1. amorphous Si67H20N7C6 at 2.205 g/cm³: r2SCAN+rVV10 (remark: a learned potential made the glass; the alloy has partly unmixed) pressure in the simulation cell 1.0 GPa